Calculated properties

1. KFeTc2O8 (space group C2/m): r2SCAN+U first-neighbor distance r(Tc–O) 1.72 angstrom, first-neighbor distance r(Fe–O) 2.04 angstrom, first-neighbor distance r(K–O) 2.79 angstrom
2. Y8Sb3AsTe4 (space group R-3m): r2SCAN+rVV10 occupied Te 5p band centre relative to E_F -4.32 eV
3. KPb2(CO3)2F (space group P63/mmc): r2SCAN+rVV10 density-of-states mass of conduction electrons 0.60 m_e, conduction band effective density of states N_c at room temperature 1.2e+19 cm⁻³, energy difference between the first and second conduction bands 0.89 eV, effective hole mass 1.1 m_e, density of states effective mass of holes 4.8 m_e, N_v at room temperature 2.6e+20 cm⁻³
4. Sr2Pd4AuBi3 (space group P-4m2): r2SCAN+rVV10 resistivity–mean free path product along the worst axis 36.2 ×10⁻¹⁶ Ω m²
5. BaCoIO6 (space group P312): r2SCAN shifted to the HSE06 gap RI (long-wavelength limit) 1.91, high-frequency dielectric constant ε_∞ 3.65, refractive index at 589 nm 1.95, long-wavelength refractive-index anisotropy 0.109, birefringence value (Δn) at λ = 589 nm 0.127, Abbe number V_d 31
6. ordered Sc3.5Ga1.5N (space group Cmmm): r²SCAN shear modulus of elasticity 71.7 GPa, elastic modulus (E) 174 GPa, Poisson's coefficient ν 0.22, mass density 4.44 g/cm^3, bulk modulus −V(∂P/∂V) 101 GPa, universal anisotropic index 0.20
7. RbAmSe2 (space group R-3m): r2SCAN+rVV10 magnitude of the Am spin magnetic moment with spin-orbit coupling 5.80 μ_B, spin contribution to the total magnetic moment with SOC 5.85 μB per formula unit
8. Ti4VCo3 (space group Pmmm): r²SCAN calculated bandgap energy 0.0 eV
9. Ba2HoRuO6 (space group Fm-3m): r²SCAN n(O 2p) per atom summed over filled states 5.0, occupied O 2p band center relative to the valence band maximum -2.56 eV
10. CaZrTaIr2 (space group I-4m2): r²SCAN free-carrier plasma frequency 3.49 eV, root-mean-square Fermi velocity 4.32 ×10⁵ m/s, bulk resistivity × electron mean free path 18.5 ×10⁻¹⁶ Ω m², plasma frequency along the direction where it is lowest 3.41 eV, Drude plasma energy (maximum over directions) 3.64 eV, ρλ along the most favorable axis 15.9 ×10⁻¹⁶ Ω m²
11. MnHf3Te8 (space group R-3m): r2SCAN+rVV10 size of the Hf NMR quadrupolar coupling C_Q 761 MHz, highest pure quadrupole resonance frequency of hafnium 161 MHz
12. Sc4HfAu5 (space group P4/mmm): r²SCAN J_s 0.037 T, spin polarization of the density of states at the Fermi level 7 %